Neutral hydrogen at an interstitial site in NbWS₄ (P-6m2) (supercell size: 24 atoms) was studied in PBE+D3(BJ), where its largest displacement magnitude among host-lattice atoms equals 0.036 angstrom.